DFT results

As1 Se2 (C2/m, #12) / rev-vdW-DF2 / formation energy: -0.1 eV atom⁻¹
As4 Ca3 In2 (C2/m, #12) / HSE06 / formation energy: -0.9 eV atom⁻¹